Computed values

Formula & Space group & System & Theory & Remark & Result \\
\hline
hexagonal Sr5V3O12(O2) & P63/m & at a temperature of 300 K & r2SCAN meta-GGA & - & frequency below which heat is carried (50%) 55 cm-1; frequency below which heat is carried (90%) 235 cm-1 \\
rhombohedral Hf2ZrN2 & R-3m & - & r2SCAN meta-GGA & - & highest mode slope 4.2 cm-1/GPa; highest mode Gruneisen parameter 1.83; least Gruneisen parameter of modes from 50 cm-1 1.36; bulk modulus 217 GPa \\
monoclinic KSb2 & C2/m & electron carriers & r2SCAN with spin–orbit coupling & The undoped crystal's own electrons and holes change the coefficient by 10 μV/K or more up to 10¹⁸ per cm³ at 600 K and up to 10¹⁹ at 900 K, and the second set's often at heavier doping and lower temperature too. Those values hang on the gap, and on giving electrons and holes the same relaxation time. r2SCAN usually makes a gap too narrow. HSE06 gives these bands a gap of 0.64 eV & highest power factor over relaxation time (with a coefficient of at least 100 microvolt per K, 300 K) 3.8 ×10¹⁰ W/(m K² s); highest power factor over relaxation time (with a coefficient of at least 100 microvolt per K, 600 K) 25 ×10¹⁰ W/(m K² s) \\
orthorhombic Bi5Nb3O15 & Pnc2 & - & r2SCAN meta-GGA & signs depend on the cell's orientation & second-harmonic coefficient (d33) 9.72 pm/V; second-harmonic coefficient (d32) 2.45 pm/V; second-harmonic coefficient (d31) 1.79 pm/V \\
hexagonal Y3AgGeS7 & P63 & at a temperature of 300 K & r2SCAN meta-GGA & - & lattice thermal conductivity (a) 1.1 W/(m K); lattice thermal conductivity (b) 1.1 W/(m K); lattice thermal conductivity (c) 1.9 W/(m K) \\
orthorhombic NbRhGe & Pnma & hole transport & r2SCAN with spin–orbit coupling & The undoped crystal's own electrons and holes change the coefficient by 10 μV/K or more up to 10²¹ per cm³ at 300 K, up to 10²¹ at 600 K and up to 10²¹ at 900 K, and the second set's often at heavier doping and lower temperature too. Those values hang on the overlap, and on giving electrons and holes the same relaxation time. HSE06 gives these bands no gap & Seebeck coefficient at 300 K (doping 1e+18 per cm³) 17 μV/K; Seebeck coefficient at 300 K (doping 1e+19 per cm³) 17 μV/K; Seebeck coefficient at 300 K (doping 1e+20 per cm³) 18 μV/K; Seebeck coefficient at 300 K (doping 1e+21 per cm³) 18 μV/K \\
triclinic Mg4FeO5 & P-1 & - & r2SCAN+U & - & highest phonon frequency 685 cm-1; highest longitudinal phonon frequency at gamma 685 cm-1; mean phonon frequency 375 cm-1; Debye temperature of the mean phonon frequency 720 K; widest phonon gap 0 cm-1; zero point energy 69.8 meV/atom \\
rhombohedral ordered W0.875Mo0.125 & R-3m & - & r2SCAN meta-GGA & - & vibrational free energy (50 K) 31 meV/atom; vibrational free energy (100 K) 28 meV/atom; vibrational free energy (200 K) 11 meV/atom; vibrational free energy (298 K) -17 meV/atom; vibrational free energy (600 K) -145 meV/atom; vibrational free energy (1000 K) -375 meV/atom \\
tetragonal Ag2ScAlTe4 & I-4 & at a temperature of 300 K & r2SCAN+rVV10 & - & lattice thermal conductivity 0.65 W/(m K); isotopically pure lattice thermal conductivity 0.65 W/(m K); lattice thermal conductivity in 100 nm grains 0.49 W/(m K); lattice thermal diffusivity 0.52 mm²/s; isochoric heat capacity 1.24 MJ/(m³ K); heat capacity weighted anharmonic linewidth percent of frequency 5.0 \\
orthorhombic AgNbS3 & Cmcm & - & HSE06 with spin–orbit coupling & - & undoped carriers of each sign (300 K) 4.2e+16 per cm³; undoped carriers of each sign (600 K) 1.9e+18 per cm³; undoped carriers of each sign (900 K) 9.2e+18 per cm³ \\
orthorhombic K3PS4 & Pnma & at a temperature of 300 K & r2SCAN+rVV10 & - & lattice thermal conductivity within one 100 nm grain (a) 0.53 W/(m K); lattice thermal conductivity within one 100 nm grain (b) 0.67 W/(m K); lattice thermal conductivity within one 100 nm grain (c) 0.47 W/(m K) \\
chalcopyrite CuInSe2 & I-42d & - & r2SCAN with spin–orbit coupling & The undoped crystal's own electrons and holes change the coefficient by 10 μV/K or more up to 10¹⁹ per cm³ at 300 K, up to 10²⁰ at 600 K and up to 10²⁰ at 900 K, and the second set's often at heavier doping and lower temperature too. Those values, of which some even have their sign reversed, hang on the gap, and on giving electrons and holes the same relaxation time. r2SCAN can close a real gap & undoped Seebeck coefficient with scattering by density of states (300 K) -5 μV/K; undoped Seebeck coefficient with scattering by density of states (600 K) -3 μV/K; undoped Seebeck coefficient with scattering by density of states (900 K) -10 μV/K \\
monoclinic CaAgScS3 & P21/m & - & r2SCAN meta-GGA & - & rms displacement at 298 K (Sc, a) 0.096 Å; rms displacement at 298 K (Sc, b) 0.090 Å; rms displacement at 298 K (Sc, c) 0.119 Å; rms displacement at 298 K (S, a) 0.133 Å; rms displacement at 298 K (S, b) 0.098 Å; rms displacement at 298 K (S, c) 0.128 Å \\
La2PdS3 & C2/c & holes & r2SCAN with spin–orbit coupling & - & highest power factor over relaxation time (300 K) 15 ×10¹⁰ W/(m K² s); highest power factor over relaxation time (600 K) 23 ×10¹⁰ W/(m K² s); highest power factor over relaxation time (900 K) 27 ×10¹⁰ W/(m K² s) \\
rhombohedral Na4HgP2 & R-3m & at a temperature of 300 K & r2SCAN+rVV10 & - & lattice thermal conductivity within one 100 nm grain (a) 2.0 W/(m K); lattice thermal conductivity within one 100 nm grain (b) 2.0 W/(m K); lattice thermal conductivity within one 100 nm grain (c) 1.5 W/(m K) \\
Ca2MgO3 & Immm & holes & HSE06 with spin–orbit coupling & - & Seebeck coefficient at 900 K (doping 1e+18 per cm³) 795 μV/K; Seebeck coefficient at 900 K (doping 1e+19 per cm³) 597 μV/K; Seebeck coefficient at 900 K (doping 1e+20 per cm³) 400 μV/K; Seebeck coefficient at 900 K (doping 1e+21 per cm³) 217 μV/K \\
cubic Ca6ZrO8 & Fm-3m & hole transport & r2SCAN with spin–orbit coupling & The holes are so heavy that they may hop rather than move in bands, which the calculation assumes & Seebeck coefficient at 600 K (doping 1e+18 per cm³) 854 μV/K; Seebeck coefficient at 600 K (doping 1e+19 per cm³) 656 μV/K; Seebeck coefficient at 600 K (doping 1e+20 per cm³) 457 μV/K; Seebeck coefficient at 600 K (doping 1e+21 per cm³) 259 μV/K \\
trigonal ordered CdTe0.5Se0.5 & P3m1 & - & r2SCAN+rVV10 and r2SCAN & - & largest longitudinal e 0.24 C/m²; largest longitudinal d 6.8 pC/N; largest shear d 12.5 pC/N; size of hydrostatic d 0.0 pC/N; largest longitudinal g 74.1 mV m/N; largest thickness coupling k2 0.8 % \\
AgAuF6 & P312 & - & r2SCAN meta-GGA & - & largest Pockels coefficient 30.5 pm/V; largest n3r 703 pm/V; largest n3r over the permittivity along the field 67.5 pm/V \\
tetragonal CaMoO4 & I41/amd & at a temperature of 300 K & r2SCAN meta-GGA & - & cubic forces at classical thermal displacements percent of harmonic 14; four phonon percent of heat carrying phonons scattering 19; tunnelling percent of conductivity 16 \\
monoclinic CuSn2As3 & Cc & - & r2SCAN with spin–orbit coupling & The undoped crystal's own electrons and holes change the coefficient by 10 μV/K or more up to 10¹⁹ per cm³ at 300 K, up to 10²⁰ at 600 K and up to 10²⁰ at 900 K, and the second set's often at heavier doping and lower temperature too. Those values, of which some even have their sign reversed, hang on the overlap, and on giving electrons and holes the same relaxation time. r2SCAN can close a real gap & undoped conductivity over relaxation time (third, 300 K) 1.3 ×10¹⁸ per Ω m s; undoped conductivity over relaxation time (third, 600 K) 4.2 ×10¹⁸ per Ω m s; undoped conductivity over relaxation time (third, 900 K) 9.0 ×10¹⁸ per Ω m s \\
monoclinic Al3AsTe3 & Cm & - & r2SCAN+rVV10 and r2SCAN & - & electron Frohlich coupling 0.419; electron polaron binding 14 meV; electron polaron mass 0.38 m_e; hole Frohlich coupling 0.607; hole polaron binding 21 meV; hole polaron mass 0.86 m_e \\
rhombohedral Sb2TeS2 & R-3m & hole transport & HSE06 with spin–orbit coupling & - & Seebeck coefficient at 900 K (doping 1e+18 per cm³) 511 μV/K; Seebeck coefficient at 900 K (doping 1e+19 per cm³) 570 μV/K; Seebeck coefficient at 900 K (doping 1e+20 per cm³) 377 μV/K; Seebeck coefficient at 900 K (doping 1e+21 per cm³) 191 μV/K \\
monoclinic Ba3Fe2Ge4O14 & C2 & - & r2SCAN+U and HSE06 & - & largest shear thickness coupling k2 22.0 %; largest clamped film e31f 1.59 C/m²; largest harvesting figure 20.4 GPa \\